First-principles data

Calculations on vacancy-ordered double perovskite rubidium hexaiodopalladate with r²SCAN+rVV10 yield a plasma frequency of 0.70 eV, a rms Fermi velocity of 2.13 ×10⁵ m/s and a resistivity times mean free path of 256 ×10⁻¹⁶ Ω m².
With r2SCAN, we obtain for Fe3Ni7Pd2 (space group C2/m, monoclinic) a plasma frequency of 5.57 eV, a rms Fermi velocity of 3.95 ×10⁵ m/s, a resistivity times mean free path of 9.03 ×10⁻¹⁶ Ω m², a lowest plasma frequency of 4.77 eV, a highest plasma frequency of 6.64 eV and a resistivity times mean free path along best axis of 5.05 ×10⁻¹⁶ Ω m².
With r2SCAN, we obtain for Ba2PdPt3Ga4 (space group P-4m2, tetragonal) a plasma frequency of 4.11 eV, a rms Fermi velocity of 5.19 ×10⁵ m/s, a resistivity times mean free path of 15.7 ×10⁻¹⁶ Ω m², a lowest plasma frequency of 2.43 eV, a highest plasma frequency of 4.73 eV and a resistivity times mean free path along best axis of 11.7 ×10⁻¹⁶ Ω m².
Calculations on CsRb3Na8 (space group P3m1, trigonal) with r2SCAN yield a plasma frequency of 3.11 eV, a rms Fermi velocity of 5.89 ×10⁵ m/s, a resistivity times mean free path of 31.0 ×10⁻¹⁶ Ω m², a lowest plasma frequency of 2.85 eV, a highest plasma frequency of 3.23 eV and a resistivity times mean free path along best axis of 28.8 ×10⁻¹⁶ Ω m².
With r²SCAN+rVV10, we obtain for V2MoTe6 (space group C2/m, monoclinic) a plasma frequency of 1.13 eV, a rms Fermi velocity of 2.08 ×10⁵ m/s, a resistivity times mean free path of 91.7 ×10⁻¹⁶ Ω m², a lowest plasma frequency of 0.92 eV, a highest plasma frequency of 1.34 eV and a resistivity times mean free path along best axis of 69.1 ×10⁻¹⁶ Ω m².
Calculations on CaMg4Si3 (space group P4/mmm) with r2SCAN yield a plasma frequency of 2.00 eV, a rms Fermi velocity of 4.20 ×10⁵ m/s, a resistivity times mean free path of 55.3 ×10⁻¹⁶ Ω m², a lowest plasma frequency of 1.83 eV, a highest plasma frequency of 2.07 eV and a resistivity times mean free path along best axis of 50.3 ×10⁻¹⁶ Ω m².
With r2SCAN, we obtain for HfRh3Zn2 (space group P-3m1, trigonal) a plasma frequency of 4.07 eV, a rms Fermi velocity of 5.62 ×10⁵ m/s, a resistivity times mean free path of 18.1 ×10⁻¹⁶ Ω m², a lowest plasma frequency of 3.55 eV, a highest plasma frequency of 4.31 eV and a resistivity times mean free path along best axis of 16.4 ×10⁻¹⁶ Ω m².
With r2SCAN, we obtain for TaNb5Ru6 (space group Immm, orthorhombic) a plasma frequency of 3.85 eV, a rms Fermi velocity of 3.80 ×10⁵ m/s, a resistivity times mean free path of 14.0 ×10⁻¹⁶ Ω m², a lowest plasma frequency of 3.48 eV, a highest plasma frequency of 4.46 eV and a resistivity times mean free path along best axis of 11.0 ×10⁻¹⁶ Ω m².
Calculations on SrCa4Pt2 (space group P21/m) with r2SCAN yield a plasma frequency of 2.11 eV, a rms Fermi velocity of 3.42 ×10⁵ m/s, a resistivity times mean free path of 41.2 ×10⁻¹⁶ Ω m², a lowest plasma frequency of 2.01 eV, a highest plasma frequency of 2.27 eV and a resistivity times mean free path along best axis of 36.3 ×10⁻¹⁶ Ω m².
Calculations on Ca2Pd2Ga3 (space group C2/m, monoclinic) with r2SCAN yield a plasma frequency of 4.14 eV, a rms Fermi velocity of 5.99 ×10⁵ m/s, a resistivity times mean free path of 19.3 ×10⁻¹⁶ Ω m², a lowest plasma frequency of 3.31 eV, a highest plasma frequency of 4.92 eV and a resistivity times mean free path along best axis of 15.5 ×10⁻¹⁶ Ω m².
With r2SCAN, we obtain for YNiCu11 (space group C2/m, monoclinic) a plasma frequency of 4.99 eV, a rms Fermi velocity of 5.72 ×10⁵ m/s, a resistivity times mean free path of 11.9 ×10⁻¹⁶ Ω m², a lowest plasma frequency of 4.21 eV, a highest plasma frequency of 5.41 eV and a resistivity times mean free path along best axis of 10.5 ×10⁻¹⁶ Ω m².
With r2SCAN, we obtain for Sr3Mg4Pt4 (space group Immm) a plasma frequency of 3.57 eV, a rms Fermi velocity of 5.67 ×10⁵ m/s, a resistivity times mean free path of 23.4 ×10⁻¹⁶ Ω m², a lowest plasma frequency of 2.62 eV, a highest plasma frequency of 4.42 eV and a resistivity times mean free path along best axis of 15.6 ×10⁻¹⁶ Ω m².
With r2SCAN, we obtain for CuZnSb2 (space group Amm2) a plasma frequency of 6.91 eV, a rms Fermi velocity of 12.0 ×10⁵ m/s, a resistivity times mean free path of 13.0 ×10⁻¹⁶ Ω m², a lowest plasma frequency of 2.12 eV, a highest plasma frequency of 9.32 eV and a resistivity times mean free path along best axis of 7.62 ×10⁻¹⁶ Ω m².
Calculations on TiTaN (space group Pnma, orthorhombic) with r2SCAN yield a plasma frequency of 3.20 eV, a rms Fermi velocity of 4.26 ×10⁵ m/s, a resistivity times mean free path of 21.7 ×10⁻¹⁶ Ω m², a lowest plasma frequency of 2.61 eV, a highest plasma frequency of 3.60 eV and a resistivity times mean free path along best axis of 17.7 ×10⁻¹⁶ Ω m².
Calculations on Y2ScZn2 (space group Immm, orthorhombic) with r2SCAN yield a plasma frequency of 3.32 eV, a rms Fermi velocity of 3.27 ×10⁵ m/s, a resistivity times mean free path of 15.9 ×10⁻¹⁶ Ω m², a lowest plasma frequency of 2.26 eV, a highest plasma frequency of 4.27 eV and a resistivity times mean free path along best axis of 9.82 ×10⁻¹⁶ Ω m².
With r2SCAN, we obtain for BaCuGa6 (space group P4/mmm, tetragonal) a plasma frequency of 4.91 eV, a rms Fermi velocity of 8.47 ×10⁵ m/s, a resistivity times mean free path of 18.3 ×10⁻¹⁶ Ω m², a lowest plasma frequency of 3.60 eV, a highest plasma frequency of 5.45 eV and a resistivity times mean free path along best axis of 15.3 ×10⁻¹⁶ Ω m².